compound  system  functional  remark  lower bound on the uptake rate on W(110) relative to that on SiO₂ at 350 °C, as log10  upper limit of log10 of the uptake rate on W(110) over that on SiO₂ at 350 °C
bare W(110) versus amorphous SiO2 with 4.1 OH per nm²  initial uptake of HfCl4 after the inhibitor 3-hexyne (100 Pa; a layer with a one-molecule gap in each cell wherever it stays), precursor at 10 Pa  transition-state theory on rev-vdW-DF2//r2SCAN+rVV10 (no better than guessing on published processes)  this method missed its lab check on sticking probabilities; first steps on ideal surfaces, not a film's selectivity; one patch of a glass that a learned potential made; the limits are for a further step that takes 1 s or no time; the slab has a lower form; this approach missed its lab check on selectivity; uptake on W(110) is rough  -3.6  -2.0